Calculated properties

tetragonal Sb2Se [P4/nmm, tetragonal] | r²SCAN+rVV10 | volume 28.3 Å³ per atom